Calculated properties

According to PET-OMAD-S+D3(BJ) (machine-learned potential), Zr2SnS5Se (P3m1) (remark: without LO-TO splitting) has a top zone-centre optical mode of 354 cm-1. According to PBEsol, ordered Ga$_{0.375}$Al$_{0.625}$N (P3m1) (remark: without LO-TO splitting) has a top zone-centre optical mode of 832 cm-1. At the PBEsol level, ordered PbSe$_{0.2}$Te$_{0.8}$ (C2/m) (ε$_{biax}$ = +1% in the (010) plane) (remark: without LO-TO splitting) shows a top zone-centre optical mode of 114 cm-1. According to MACE-MPA-0 (machine-learned potential), CoSn$_{2}$ (Fm$\bar{3}$m) (ε$_{biax}$ = +0.5% in the (001) plane) (remark: without LO-TO splitting) has a top zone-centre optical mode of 185 cm-1. At the PBEsol level, LiFe$_{2}$IO$_{6}$ (R3) (remark: without LO-TO splitting) shows a top zone-centre optical mode of 604 cm-1. According to PBEsol, B$_{4}$N$_{2}$AsP (Pm) (at 1.5 gigapascals) (remark: without LO-TO splitting) has a top zone-centre optical mode of 1019 cm-1. According to PBEsol, SrCaNI (R3m) (remark: without LO-TO splitting) has a top zone-centre optical mode of 367 cm-1. According to r²SCAN, CaCu (Pm$\bar{3}$m) (remark: without LO-TO splitting) has a top zone-centre optical mode of 164 cm-1.